KCu2HfBr8 (P-1, No. 2) by r2SCAN+rVV10 -> NN Cu–Br separation 2.35 Å, NN Hf–Br separation 2.56 Å, NN K–Br separation 3.20 Å
ordered SnSe1.5S0.5 (P-1, No. 2) by r2SCAN+rVV10 -> NN Sn–S separation 2.59 Å, NN Sn–Se separation 2.70 Å
RbCuRuF6 (C2/c, No. 15) by r2SCAN -> NN Cu–F separation 1.89 Å, NN Ru–F separation 1.96 Å, NN Rb–F separation 2.85 Å
calcium gallogermanate (C2, No. 5) by r2SCAN -> NN Ge–O separation 1.71 Å, NN Ga–O separation 1.83 Å, NN Ca–O separation 2.32 Å
Hf2Ni3Si4 (Cmce, No. 64) by r2SCAN -> NN Ni–Si separation 2.27 Å, NN Hf–Si separation 2.76 Å
K3Bi5Cu2S10 (Pnnm, No. 58) by r2SCAN+rVV10 -> NN Cu–S separation 2.33 Å, NN Bi–S separation 2.68 Å, NN K–S separation 3.09 Å
Ba2Co3F10 (C2/m) by r2SCAN+U -> NN Co–F separation 1.97 Å, NN Ba–F separation 2.62 Å
Ba2Au4GaGe3 (P-4m2, No. 115) by r2SCAN -> NN Au–Ge separation 2.65 Å, NN Au–Ga separation 2.66 Å, NN Ba–Au separation 3.51 Å
Tl2HgZrCl6 (R3, No. 146) by r2SCAN+rVV10 -> NN Zr–Cl separation 2.47 Å, NN Tl–Cl separation 3.14 Å, NN Tl–Hg separation 3.45 Å
AgAuSbTe3 (P2_1/m, No. 11) by r2SCAN+rVV10 -> NN Au–Te separation 2.68 Å, NN Ag–Te separation 2.82 Å, NN Sb–Te separation 2.90 Å
HfCoB3 (Cmcm, No. 63) by r2SCAN -> NN B–B separation 1.79 Å, NN Co–B separation 1.98 Å, NN Hf–B separation 2.45 Å
La6NSe3S2 (C2/m, No. 12) by r2SCAN+rVV10 -> NN La–N separation 2.68 Å, NN La–S separation 2.89 Å, NN La–Se separation 3.02 Å
PdS (P42/mmc) by r2SCAN -> NN Pd–S separation 2.33 Å
Hf5NiRu4 (P4/mmm) by r2SCAN -> NN Hf–Ni separation 2.76 Å, NN Hf–Ru separation 2.79 Å
Mg2PdBi2 (Ibam, No. 72) by r2SCAN -> NN Mg–Pd separation 2.75 Å, NN Pd–Bi separation 2.84 Å
Ba2Mg4Sn3Bi (P-4m2, No. 115) by r2SCAN -> NN Mg–Sn separation 2.80 Å, NN Mg–Bi separation 2.97 Å, NN Ba–Sn separation 3.80 Å
FrNpF6 (R-3, No. 148) by r2SCAN -> NN Np–F separation 2.07 Å, NN Fr–F separation 3.18 Å
NaAgCrCl6 (C2, No. 5) by r2SCAN+U -> NN Cr–Cl separation 2.31 Å, NN Ag–Cl separation 2.50 Å, NN Na–Cl separation 2.77 Å
Ca2Ag5Zn4 (Fmmm, No. 69) by r2SCAN -> NN Ag–Zn separation 2.58 Å, NN Ca–Zn separation 3.22 Å
AmOAt (P4/nmm) by r2SCAN+rVV10 -> NN Am–O separation 2.33 Å, NN Am–At separation 3.48 Å
RbAgCdS2 (Cmme, No. 67) by r2SCAN+rVV10 -> NN Ag–S separation 2.36 Å, NN Cd–S separation 2.59 Å, NN Rb–S separation 3.41 Å
KLi3Np2S6 (C2/m, No. 12) by r2SCAN -> NN Li–S separation 2.43 Å, NN Np–S separation 2.55 Å, NN K–S separation 3.19 Å
LiGeSe (R-3m, No. 166) by r2SCAN -> NN Ge–Se separation 2.37 Å, NN Li–Se separation 2.48 Å
Ba4Pt (Cmce, No. 64) by r2SCAN+rVV10 -> NN Ba–Pt separation 3.07 Å
CsLiZn2Br6 (C2/c, No. 15) by r2SCAN+rVV10 -> NN Zn–Br separation 2.33 Å, NN Li–Br separation 2.48 Å, NN Cs–Br separation 3.67 Å
TiAu3Zn (C2/m, No. 12) by r2SCAN -> NN Au–Zn separation 2.68 Å, NN Ti–Au separation 2.78 Å
ScTiCo (P-62m, No. 189) by r2SCAN -> NN Ti–Co separation 2.34 Å, NN Sc–Co separation 2.59 Å
Ba2Sn(OH)8 (P21/c) by r2SCAN -> NN O–H separation 0.97 Å, NN Sn–O separation 2.06 Å, NN Ba–O separation 2.64 Å
ordered Cs2Te0.5Se0.5 (P4/mmm, No. 123) by r2SCAN+rVV10 -> NN Cs–Se separation 3.66 Å, NN Cs–Te separation 3.79 Å
LiMoSb2O8 (Cmmm, No. 65) by r2SCAN+U -> NN Mo–O separation 1.93 Å, NN Sb–O separation 1.96 Å, NN Li–O separation 2.06 Å
C17H20AlNS (P-1, No. 2) by r2SCAN+rVV10 -> NN H–C separation 1.08 Å, NN N–C separation 1.32 Å, NN C–C separation 1.38 Å, NN C–S separation 1.73 Å, NN Al–C separation 1.98 Å
TiV5W6 (Immm, No. 71) by r2SCAN -> NN V–W separation 2.65 Å, NN Ti–W separation 2.69 Å